Computed values

With AM05, we obtain for a (10-10)-oriented film of Ni<sub>6</sub>Zn<sub>2</sub>Ge (film thickness ~12 Å, plane indexed on the ordered lattice, Pd replacing the outermost Ni atoms) a work function of 4.72 eV.
With PBEsol, we obtain for the (100) surface plane of orthorhombic Mg<sub>3</sub>Ag<sub>3</sub>Zn<sub>2</sub> [#71] (5.0-Å-thick slab) a work function of 3.91 eV.
With WC, we obtain for the (101) surface of Ta2Al [I4/mcm] (13.9 Å film) a work function of 3.94 eV.
With PBEsol, we obtain for a (0001)-oriented film of Mg<sub>6</sub>Ir<sub>2</sub>Rh (~8 Å thick, indexed on the ordered crystal's axes) a work function of 3.26 eV.
Calculations on the (001) surface plane of monoclinic Fe<sub>5</sub>C<sub>2</sub> [#15] (9.7-Å-thick slab) with PBEsol yield a work function of 4.60 eV.
Calculations on the (001) surface plane of cubic LaRhSi [#198] (12.7-Å-thick slab) with HSE06 yield a work function of 3.20 eV.
With r²SCAN, we obtain for the (001) surface plane of MnP-type RhSb (15.8-Å-thick slab) a work function of 4.68 eV.
With r²SCAN+rVV10, we obtain for the (110) surface of Nb5Cr4Fe [P4/mmm] (4.3 Å film) a work function of 4.47 eV.
Calculations on the (10-10) surface of HfAu2Al [P63/mmc] (7.6 Å film) with HSE06 yield a work function of 4.31 eV.
With r²SCAN+SOC, we obtain for the (110) surface plane of tetragonal Sc<sub>5</sub>RuAu<sub>4</sub> [#123] (9.3-Å-thick slab) a work function of 3.73 eV.
With rVV10, we obtain for the (111) surface plane of cubic RhNi<sub>3</sub> [#221] (4.1-Å-thick slab) a work function of 5.30 eV.
Calculations on the (11-20) surface of Sc2ZrN2 [R-3m] (8.0 Å film) with r²SCAN yield a work function of 3.08 eV.
With r²SCAN, we obtain for the (110) surface of HfTiNbSn [P4mm] (7.4 Å film) a work function of 4.37 eV.
Calculations on the (100) surface plane of tetragonal YRh<sub>2</sub>Zn<sub>2</sub> [#127] (7.2-Å-thick slab) with HSE06 (remark: doubtful) yield a work function of 4.19 eV.
With SG4, we obtain for a (110) film of Sc2Au3Ag (about 12 Å thick) a work function of 4.11 eV.
Calculations on the (010) surface plane of orthorhombic CuGe<sub>2</sub>As<sub>3</sub> [#44] (5.9-Å-thick slab) with PBEsol yield a work function of 4.84 eV.
Calculations on the (11-20) surface plane of rhombohedral Ba<sub>2</sub>Pt [#166] (9.0-Å-thick slab) with r²SCAN+SOC yield a work function of 2.27 eV.
With HSE06, we obtain for the (11-20) surface plane of trigonal SrAu<sub>2</sub>Ga<sub>2</sub>Sn [#164] (6.8-Å-thick slab) a work function of 3.70 eV.
With LDA, we obtain for a (100)-oriented film of CaIrP (film thickness ~8 Å, plane indexed on the ordered lattice, La replacing the outermost Ca atoms) a work function of 3.23 eV.
With r²SCAN, we obtain for the (100) surface plane of monoclinic Ca<sub>3</sub>Hf<sub>2</sub>TaN<sub>6</sub> [#12] (13.9-Å-thick slab) a work function of 1.68 eV.
With PBEsol, we obtain for the (100) surface plane of tetragonal Ti<sub>2</sub>Pd<sub>2</sub>Ag [#127] (7.4-Å-thick slab) a work function of 4.02 eV.
Calculations on the (100) surface of CaPdAgSi2 [I-4m2] (10.5 Å film) with HSEsol yield a work function of 4.17 eV.
Calculations on the (101) surface plane of tetragonal NbPt<sub>3</sub>Al<sub>2</sub> [#123] (13.7-Å-thick slab) with r²SCAN+SOC yield a work function of 4.59 eV.
With r²SCAN+D3(BJ)-ATM, we obtain for the (100) surface plane of tetragonal Ti<sub>2</sub>NbCN<sub>2</sub> [#107] (6.1-Å-thick slab) a work function of 3.36 eV.